DFT results

Compound; Symmetry; System; Theory; Remark; Energy relative to the P1 ordering with 54% unlike pairs [meV/atom]
SrAs2Se3S; P1; P1 order with 59% unlike pairs; r2SCAN; -; 21.39
AsN3O2Si4; P1; P1 ordering, 46% unlike pairs; SCAN; doubtful: it includes the strain energy of another functional's geometry; 0.001